transition-state theory on r2SCAN+rVV10 run on bare Ru(0001), reaction Ru(acac)3 → C15H20O6Ru* + H* (by C-H scission; Ru(acac)3 = tris(acetylacetonato)ruthenium) at a full inhibitor layer of bis(dimethylamino)dimethylsilane (bound by SiMe2(NMe2)2 → SiC6H17N2* + ½ H2; 1.9 per nm²), less one molecule per cell,, 1.57 nm² cell, gas at 10 Pa (remark: not checked against measurements; from a constrained structure, not a true saddle; the top may be a constrained point on the way into the layer; with estimated vibrations) finished: log10 of the net rate per site in s⁻¹, ignoring competing reactions (150 °C) = 1.1, log10 of the net rate per site in s⁻¹, ignoring competing reactions (250 °C) = 0.2, log10 of the net rate per site in s⁻¹, ignoring competing reactions (350 °C) = -0.4
transition-state theory on ωB97M-V//r2SCAN+rVV10 run on a-HfO2 (6.7 OH/nm²), H2O adsorbed on a full inhibitor layer of butanoic acid (bound by nPrCOOH + OH* → C4H7O2* + H2O; 5.0 per nm²), 1.19 nm² cell, gas at 10 Pa (remark: r2SCAN+rVV10 missed its lab check on layers' densities and losses; one patch of a glass that a learned potential made) finished: log10 of the equilibrium fractional coverage by the intact molecule, ignoring reactions (250 °C) = -4.7
r2SCAN+rVV10 run on bare Mo(110), AlCl3 adsorbed on a full inhibitor layer of (dimethylamino)trimethylsilane (bound by SiMe3(NMe2) → SiC5H14N* + ½ H2; 2.0 per nm²), 1.54 nm² cell (remark: not checked against measurements; the inhibitors move aside, over an unknown barrier) finished: molecular adsorption energy (negative if bound) = -2.28 eV
r2SCAN+rVV10 run on clean (100)-oriented TiN surface, reaction Mo(CO)6 → Mo(CO)5* + CO* at a full inhibitor layer of aniline (bound by aniline → C6H6N* + ½ H2; 4.5 per nm²), less one molecule per cell,, 1.78 nm² cell (remark: not checked against measurements) finished: reaction energy (from the separated reactants to the adsorbed products) = 0.26 eV
transition-state theory on r2SCAN+rVV10 run on W(110) (clean surface), reaction [C6H6N]* + WOCl4 → Cl* + [C6H6N]WOCl3* at a full inhibitor layer of aniline (bound by aniline → C6H6N* + ½ H2; 2.7 per nm²), 1.48 nm² cell, gas at 10 Pa (remark: not checked against measurements; each molecule is taken to wait as the bound ion; the adsorbed precursor is ionized, so this holds only at about one per cell; the product can fall back, so it assumes a further step that takes 1 s; with estimated vibrations) finished: log10 of the net rate per site in s⁻¹, ignoring competing reactions (250 °C) = -4.1, log10 of the net rate per site in s⁻¹, ignoring competing reactions (400 °C) = -3.4, log10 of the net rate per site in s⁻¹, ignoring competing reactions (550 °C) = -4.3
transition-state theory on HSE06-D3(BJ)//r2SCAN+rVV10 run on a-Si3N4 with an areal density of 4.3 per nm² for NH2 and 4.3 per nm² for NH, reaction N-H* + HfCp(NMe2)3 → N-Hf(C5H5)(NMe2)2* + HNMe2 (HfCp(NMe2)3 = (cyclopentadienyl)tris(dimethylamido)hafnium), 1.16 nm² cell, gas at 10 Pa (remark: r2SCAN+rVV10 missed its lab check on sticking probabilities; a lower, reacted state exists; its edge-sharing tetrahedra may be unusually reactive; one patch of a glass that a learned potential made; the slab has a lower form) finished: Arrhenius activation energy of the reaction from the adsorbed state (250 °C) = 0.53 eV, log10 of the rate constant of the reaction from the adsorbed state in s⁻¹ (250 °C) = 6.0, log10 of the reverse rate constant in s⁻¹ (250 °C) = 9.6, log10 of the reaction probability per collision (250 °C) = -2.6
transition-state theory on rev-vdW-DF2//r2SCAN+rVV10 run on bare Cu(111), reaction C4H10O3P* → C4H10O2P* + O* at a full inhibitor layer of butylphosphonic acid (bound by BuPO3H2 → PC4H10O3* + ½ H2; 5.4 per nm²), 1.48 nm² cell (remark: r2SCAN+rVV10 missed its lab check on layers' densities and losses; faster ways of decomposing weren't searched; other bonds change too; the product can fall back, so it assumes a further step that takes 1 s; the products may lie far above their lowest places; with estimated vibrations) finished: log10 of the net rate per site in s⁻¹, ignoring competing reactions (150 °C) = -23.6, log10 of the net rate per site in s⁻¹, ignoring competing reactions (250 °C) = -19.1, log10 of the net rate per site in s⁻¹, ignoring competing reactions (350 °C) = -16.1
transition-state theory on HSE06-D3(BJ)//r2SCAN+rVV10 run on dehydrated surface of amorphous SiO2 bearing strained, exposed Si centers and 1.4 free OH groups per square nanometer, reaction HfCl4 → HfCl3* + Cl* at a full inhibitor layer of (dimethylamino)trimethylsilane (bound by SiMe3(NMe2) → SiC3H9* + C2H6N*; 0.7 per nm²), 1.45 nm² cell, gas at 10 Pa (remark: not checked against measurements; one patch of a glass that a learned potential made; the slab has a lower form; with estimated vibrations) finished: log10 of the rate constant of the reaction from the adsorbed state in s⁻¹ (250 °C) = 5.0